Computed values

Ba8AuIn2 (C2/m, No. 12) / r2SCAN meta-GGA / length of lattice vector a 21.28 Å / unit-cell parameter b 5.973 Å / unit cell dimension c 8.152 Å / mass density 5.124 g/cm3 / mean nearest-neighbour (NN) spacing 3.509 Å / conventional-cell β 107.4 degrees
Zn2HfO4 (Pbam, No. 55), niobium substitutional on hafnium, 1 out of 4 / HSE12 (remark: doubtful) / calculated largest energy gap near the Fermi level 2.380 eV
Ni3Fe (R-3m), (11-20) surface, 6.2 Å film / r2SCAN meta-GGA / density of states within about 0.2 eV of the Fermi energy 0.934 states/eV per atom / spin polarization near EF -74.15 % / largest local spin magnetic moment μ_spin 3.266 μB
CaTaN2 (10-10) surface (R-3m, No. 166), 5.4 Å slab / HSE03+SOC / density of states within about 0.2 eV of the Fermi energy 0.278 states/eV per atom